Simulation summary

[r²SCAN] hexagonal K2ReH9 (space group No. 189): largest shear thickness coupling k2 = 3.9 %, largest clamped film e31f = 0.22 C/m², largest harvesting figure = 0.77 GPa
[r²SCAN] monoclinic Cu2ZnSiTeSe3 (space group No. 8): largest shear thickness coupling k2 = 0.1 %, largest clamped film e31f = 0.07 C/m², largest harvesting figure = 0 GPa
[r2SCAN+rVV10 and r2SCAN] wurtz-stannite Ag2CdSnS4: largest shear thickness coupling k2 = 7.7 %, largest clamped film e31f = 0.53 C/m², largest harvesting figure = 3.2 GPa
[r2SCAN+U and HSE06] TaV2O6 (space group P1): largest shear thickness coupling k2 = 7.7 %, largest clamped film e31f = 1.04 C/m², largest harvesting figure = 5.5 GPa
[r2SCAN+U+rVV10 and PBEsol+U] W6PCl17 (space group C2): largest shear thickness coupling k2 = 1.4 %, largest clamped film e31f = 0.06 C/m², largest harvesting figure = 0.05 GPa
[r²SCAN] cubic RbMgBO3 (space group No. 198): largest shear thickness coupling k2 = 0.0 %, largest clamped film e31f = 0.01 C/m², largest harvesting figure = 0 GPa
[r2SCAN+U and HSE06] corkite (PbFe3(PO4)(SO4)(OH)6): largest shear thickness coupling k2 = 1.2 %, largest clamped film e31f = 0.41 C/m², largest harvesting figure = 0.82 GPa
[r²SCAN] CaAlSiN3 (space group P21): largest shear thickness coupling k2 = 4.4 %, largest clamped film e31f = 0.77 C/m², largest harvesting figure = 6.5 GPa